Computed values

atomic oxygen incorporated interstitially just below the (111)-oriented Cu surface, least strongly bound atom of the O adlayer (9.9 nm⁻², 5 per cell), lowest-energy site at a depth of up to 2.15 Å, other adatoms remaining on the surface by rev-vdW-DF2 (remark: the layer reconstructs the surface, and other reconstructions may be lower; a host atom moved far off its site; metastable, as a structure with a displaced host atom lies lower) => h_O above the clean-surface top atomic plane -0.70 Å, O–Cu nearest-neighbour distance 1.92 Å, r(O···O) to the closest other O in the layer 2.93 Å, AIM atomic charge q_O -1.02 e
bare (110) face of InAs, N atom (in H3N2; bonded to H and N, and to In of the surface) of the adsorbed product of the step N2H4 → NHNH2* + H* (N2H4 dissociates at a bond to H), surface concentration Γ = 0.64 nm⁻² by HSE06 ΔSCF on r2SCAN+rVV10 geometries (remark: not checked against measurements; the product may have lower forms) => N 1s core-level shift (CLS) from the line of N with bonds to 2 H and to N in gas-phase N2H4 -3.50 eV
gaseous Rh(iPr-amd)(CO), name: carbonyl(N,N'-diisopropylacetamidinato)rhodium by binary-encounter-Bethe (BEB) theory on G0W0 levels//ωB97X-D3(BJ) (remark: not checked against measurements) => electron-impact total ionization cross section (TICS) at 8 eV 0.340 Å², electron-impact total ionization cross section (TICS) at 10 eV 1.61 Å², electron-impact total ionization cross section (TICS) at 12 eV 3.24 Å², electron-impact total ionization cross section (TICS) at 15 eV 6.97 Å², electron-impact total ionization cross section (TICS) at 20 eV 15.1 Å², electron-impact total ionization cross section (TICS) at 30 eV 26.7 Å²
4H-SiC in P63mc, vanadium (V, which isn't a vacancy) on Si's site next to a vacancy of Si, in its lowest form at each charge by r2SCAN (remark: the spin is unsure; not checked against measurements) => lowest eigenvalue of the elastic dipole tensor in charge state -2, with the Fermi level at the VBM (positive for lattice expansion) 4.5 eV, intermediate principal value of the elastic dipole tensor (positive = expansive) for charge state -2, Fermi level at the VBM 5.9 eV, P1 in the -2 charge state for EF = Ev (elastic dipole principal values ordered P1 ≥ P2 ≥ P3, positive for dilatation of the crystal) 9.3 eV
the aqueous cleavage of the Sn-O bond of Sn(OH)3-OSn(OH)3 (a cluster model of SnO2) by H3PO4, 3 further explicit waters, etchant at 1 mol/L, a path on which the metal first binds the new group by ωB97M-V/C-PCM//B3LYP-D4 (remark: this method missed its lab check; the metal has fewer neighbors than in many solids, so may react far more easily than its film; the metal may hold too few waters; ωB97M-V's barriers on metals are below measured ones; forms with a further bridge, which can be much lower, were left out) => log10 of the reaction rate per bond in 1/s from the Eyring equation at 25 °C with 1 M etchant 2.1
Al(C2H5)3 on Al-terminated Al3Ta(110) with 5.0 preadsorbed C2H5 per nm², slab cell with a surface area of 1.4 nm² by RPBE//rev-vdW-DF2 (remark: the same calculation in rev-vdW-DF2 missed its lab check on clean surfaces; it may split as it lands; an adsorbed state may be short-lived; it binds differently on the clean surface) => change in adsorbate binding energy from the clean surface (positive = weakened, negative = strengthened) 0.34 eV
monoclinic O2Zr in P21/c, No. 14, complex formed by N substituting for O and N substituting for O, charge +2, spin 1, on the O site with 3 Zr at a mean 2.09 Å and the O site with 3 Zr at a mean 2.09 Å, about C1 symmetry, nucleus: O with 3 Zr at 2.04 to 2.14 Å, 3.29 Å from the atom with the most spin by r2SCAN on HSE06 geometries (remark: the ground state is unsure) => ¹⁷O CQ -0.53 MHz, N↑ − N↓ in the atom's Voronoi cell 0.024 electrons
α-Al2O3 in R-3c, Tc on Al's site, charge +3, spin 1/2, about C1 symmetry, nucleus: O with 3 Al at 1.92 to 2.10 Å and 1 Tc at 1.97 Å, 1.97 Å from the atom with the most spin by HSE06 => isotropic ¹⁷O hyperfine constant A_iso -4.97 MHz, ¹⁷O anisotropic HFCC A_aniso (A∥ = A_iso + 2A_aniso) -8.56 MHz, ¹⁷O CQ 3.53 MHz, quadrupolar asymmetry parameter ηQ 0.55, N↑ − N↓ in the atom's Voronoi cell 0.048 electrons, integrated s spin density inside the atomic PAW sphere 0.001 electrons
AlN, N interstitial, N↑ − N↓ equivalent to 1 μB at q = 0 and 0 μB at q = -1 by r2SCAN (remark: such values missed their lab check) => relaxation energy in charge state 0, from the equilibrium geometry of charge state -1 1.16 eV, Huang-Rhys parameter for charge state 0, from the relaxed geometry of charge state -1 27, effective phonon energy ħΩ in charge state 0, along the 0/-1 configuration coordinate 38 meV, relaxation energy in charge state -1, from the equilibrium geometry of charge state 0 1.25 eV, Huang-Rhys parameter for charge state -1, from the relaxed geometry of charge state 0 19, effective phonon energy ħΩ in charge state -1, along the 0/-1 configuration coordinate 60 meV
transition state of the gas-phase oxidative addition Ru(Me-amd)2(CO) + HI → RuH(Me-amd)2I(CO), singlet path, step 2 of 2; Me-amd: N,N'-dimethylacetamidinate by ωB97X-D3(BJ) => absolute value of the imaginary frequency 311 1/cm, C···H separation in the additional bonding contact between the reactants 1.73 Å, C-H Mayer bond order (extra bond between the reactants) 0.17, q_Hirshfeld (first reactant fragment) 0.19 e
amorphous Ga-Zn mixed oxide with a molar Ga-to-Zn ratio of 2:1, O atom (bonded to 3 Ga; 3.72 Å from the defect) at interstitial H (charge -1; as a hydroxyl; nearest metals Ga at 2.5 Å, Zn at 2.5 Å, Ga at 2.5 Å, Ga at 2.7 Å and Ga at 2.8 Å) by HSE06 on r2SCAN geometries (remark: such values missed their lab check; a learned potential made the glass; metals trap two of the electrons) => ¹⁷O quadrupole coupling C_Q (eQV_zz/h) 6.37 MHz
am-SiO2 with a surface F concentration of 4.1 at./nm², Hf atom (bonded to 4 N, and to O of the surface) of intact adsorbed Hf(NEt2)4, surface concentration Γ = 0.69 nm⁻² by PBEsol ΔSCF on r2SCAN+rVV10 geometries (remark: its lab check passed, but had no case like this; one small patch, and a learned potential made the glass; the surface is metastable, as it has a lower form; its calibration, in a metal, may not carry over; less sure for a transition metal in a compound) => Hf 4f7/2 core-level binding energy (CLBE, from the surface's pre-adsorption vacuum level, aligned to one measured peak) 20.83 eV
the reaction TiF4* → TiF3* + F* on Si/Ti-terminated Ti5Si3(0001) by harmonic transition-state theory on RPBE//rev-vdW-DF2 (remark: the saddle has no imaginary mode on a rigid slab; the program warned about an electronic state) => log10 of the reactive uptake coefficient per gas-surface collision at T = 300 °C 0.0
MFM capacitor at V = 0 (film: Pca21 Hf0.5Zr0.5O2 (001), both electrodes: W (110)), 8 cation planes thick, ordered alloy, bcc W strained to fit the film, abrupt single-domain model, polarization counted from cubic fluorite, with 1/2 O added and 1/2 H added for each outermost cation at its top interface, polarized away from the top interface by r2SCAN+rVV10 (remark: not checked against measurements) => out-of-plane internal field E_int in the film (positive if parallel to the polarization) 2.3 MV/cm
SiH2I on Si-precovered (8.8 nm⁻²), Si-terminated C54-TiSi2(111), slab cell with a surface area of 1.36 nm² by rev-vdW-DF2 (remark: this method missed its lab check on clean surfaces) => formation energy taking SiH4(g), HI(g) and H2(g) as reference states -1.42 eV, change in adsorbate binding energy from the clean surface (positive = weakened, negative = strengthened) 0.07 eV
InGaZnO4 in P2/m, vacancy of In next to interstitial H, with its cations ordered, on the In site with 6 O neighbours at a mean 2.19 Å, net spin 1 μB at charge -1 and 0 μB at charge -2 by r2SCAN (remark: this method missed its lab check) => ε(−/2−) − Ev 0.46 eV, Ec − ε(−/2−) 1.33 eV
hafnium on the aluminum site near the interface of a-HfO2 on a-Al2O3, a-Al2O3 side, 1.1 Å from interface 1, site with 5 O nearest neighbors by HSE06 (remark: one site in one model) => total spin moment in charge state 0 1 μB, Hf–O bond length, the shortest bond of the Hf atom, in charge state 0 2.003 Å, intrinsic atomic orbital (IAO) partial charge of Hf in charge state 0 1.50 e, Hirshfeld spin on the main spin-bearing atom, Hf, q = 0 0.34 μB
the gas-phase ligand exchange SiH(OCH3)3 + SiH4 → SiH2(OCH3)2 + SiH3OCH3 by r2SCAN-D4//ωB97X-D3(BJ) (remark: not checked against measurements; part of the path wasn't followed, so the barrier may be higher) => activation enthalpy ΔH‡ at 298 K relative to separated reactants (singlet pathway) 95.7 kJ/mol
2H-MoTe2 (P63/mmc) substitutionally doped with zirconium to 5.4×10²⁰ cm⁻³ (4.17% of the molybdenum sites), bulk layered crystal, periodic array of neutral dopants, at the undoped r2SCAN+rVV10 lattice, a competing form, site symmetry -6m2 by r2SCAN+rVV10 (remark: not checked against measurements) => energy relative to the favoured configuration with site symmetry mm2 0.05 eV, mean radius R1 of the first coordination shell of Zr 2.840 Å, displacement of the Zr atom from its ideal lattice site 0.00 Å, total magnetic moment per dopant 1.93 μB
amorphous In-Ga mixed oxide with a molar In-to-Ga ratio of 3:1, O atom (neighbours Ga at 1.86 Å (which has 5 O), Ga at 1.92 Å (5 O), In at 2.24 Å (5 O)), defect-free, melt-quenched sample 6, broadened by 1 eV, energy scale aligned to the experimental peak of ZnO by r2SCAN with half a core hole (remark: not checked against measurements; a learned potential made the glass) => cross section at the 1st of 2 maxima in the O K-edge NEXAFS spectrum 1.22 Mb, O K-edge absorption cross section at the 2nd of 2 peaks 0.74 Mb
CaMgSi2O6 (amorphous), reaction Si-O + HF → Si-F + H-O of one molecule with one Si-O bond, mean value for 2 representative bonds by r2SCAN on r2SCAN+rVV10 geometries (remark: barely checked against measurements; a learned potential made the glass; probably about 0.2 eV too low, to judge by coupled cluster on molecules; the search is unsure in glasses with a metal; many such bonds gave no path; the molecule may have easier ways to react) => TS energy (relative to the isolated molecule and bare glass) 0.89 eV
clausthalite (PbSe), H substituting for Se by DD-RSH-CAM (remark: a further charge may be stable; this method missed its lab check) => highest stable charge state 1 e, lowest thermodynamically stable charge state 0.00 e
product complex of the vapor-phase ligand redistribution TaH3I2 + AlH3 → TaH4I + AlH2I, singlet spin state by ωB97X-D3(BJ) => S − ΣS(free reactants) at 298 K, 1 bar -165.2 J/(mol K), Ta···Al separation in the additional bonding contact between the reactants 2.64 Å, Ta-Al Mayer bond order (extra bond between the reactants) 0.47, Ta···H separation in the additional bonding contact between the reactants 1.98 Å, Ta-H Mayer bond order (extra bond between the reactants) 0.37, H···Al separation in the additional bonding contact between the reactants 1.68 Å
hexagonal La2O3, Sc substituting for La, N↑ − N↓ equivalent to 1 μB at q = +1 and 0 μB at q = 0 by DD-r2SCAN (remark: such values missed their lab check) => relaxation energy in charge state +1, from the equilibrium geometry of charge state 0 1.02 eV, Huang-Rhys parameter for charge state +1, from the relaxed geometry of charge state 0 35, effective phonon energy ħΩ in charge state +1, along the +1/0 configuration coordinate 23 meV, relaxation energy in charge state 0, from the equilibrium geometry of charge state +1 1.14 eV, Huang-Rhys parameter for charge state 0, from the relaxed geometry of charge state +1 38, effective phonon energy ħΩ in charge state 0, along the +1/0 configuration coordinate 25 meV